Relaxed structures from a DFT study of the gas-phase ligand exchange RuF5 + BCl3 → RuClF4 + BCl2F

They can include metastable forms and fragments. Learned potentials proposed many of the starting structures.

The products' complex (1 B, 3 Cl, 5 F and 1 Ru atoms, quartet), relaxed in ωB97X-D3(BJ):
10
pbc="F F F"
Ru -0.05 0.613 -0.979
F 1.271 1.584 -1.735
F 1.184 -0.567 0.312
F -1.043 -0.808 0.275
F 0.115 -0.7 -2.268
F -1.527 1.276 -1.78
Cl -0.064 0.206 2.547
B 0.095 -1.04 1.145
Cl -0.246 2.132 0.769
Cl 0.265 -2.695 1.713

The products' complex (1 B, 3 Cl, 5 F and 1 Ru atoms, quartet), relaxed in ωB97X-D3(BJ):
10
pbc="F F F"
Ru -0.267 -0.003 1.207
F -0.365 0.682 -0.928
F -1.522 1.319 1.437
F 1.048 1.26 1.393
F -0.219 -0.512 2.918
F -1.617 -1.155 0.747
Cl -0.438 -1.135 -2.846
B 0.319 0.145 -1.988
Cl 1.821 0.867 -2.399
Cl 1.24 -1.468 0.459

The products' complex (1 B, 3 Cl, 5 F and 1 Ru atoms, quartet), relaxed in ωB97X-D3(BJ):
10
pbc="F F F"
Ru -0.138 1.212 -0.206
F -0.109 2.762 -1.091
F -0.81 1.901 1.359
F 1.553 1.4 0.477
F -0.199 -0.705 0.956
F -1.847 0.785 -0.711
Cl 1.783 -2.444 0.781
B 0.163 -1.949 0.506
Cl -1.065 -2.913 -0.209
Cl 0.669 -0.048 -1.862
